Simulation summary

Calculations on trigonal SiGe3 (space group No. 156) with rev-vdW-DF2 yield an energy of mixing from Si and Ge in the P63/mmc structure of 27.55 meV/atom.